compound & space group & method & remark & result \\
\hline
MnIr$_{2}$ & Cmcm & r2SCAN & - & largest atomic magnetic moment 3.35 μB; saturation magnetization 0.00 T; unsigned degree of spin polarisation at E$_{F}$ 0.00 %; energy change from FM to the most stable non-FM ordering -144 meV per magnetic atom \\
Ba$_{2}$CeNbN$_{4}$ & P4mm & r2SCAN & the magnetic order is undecided & largest atomic magnetic moment 0.44 μB; saturation magnetization 0.00 T; unsigned degree of spin polarisation at E$_{F}$ 0.00 %; energy change from FM to the most stable non-FM ordering -1.8 meV per magnetic atom \\
SnV2Br6 & C2/m & r2SCAN+rVV10 & - & largest atomic magnetic moment 2.51 μB; saturation magnetization 0.00 T; energy change from FM to the most stable non-FM ordering -105.2 meV per magnetic atom \\
Gd$_{4}$GaTe$_{3}$ & P2/c & r2SCAN & the magnetic order is undecided & largest atomic magnetic moment 7.11 μB; saturation magnetization 0.01 T; unsigned degree of spin polarisation at E$_{F}$ 9 %; energy change from FM to the most stable non-FM ordering -20 meV per magnetic atom \\